Simulation summary

## α-cristobalite SiO₂(101) with a single-silanol density of 4.9 nm⁻², band of the Si-O stretch of O bonded to Hf and Si (mixed with the Hf-O stretch of O bonded to Hf and Si; one mode per cell) at the reacting site after the step Hf-O-H* + TiCl4 → Hf-O-TiCl3* + HCl (earlier: HfCl4 binds at O-H and loses Cl as HCl, then H2O replaces the grafted group's Cl with OH, releasing HCl (three times)), A_cell = 1.6 nm²
r2SCAN+rVV10 results
remark: the product may have lower forms
average bond length for the stretching mode: 1.621 Å
Cartesian IFC between the bonded atoms in the bond direction: 24.1 eV/Å²
fraction of the band's vibrational character from the assigned motion: 66 %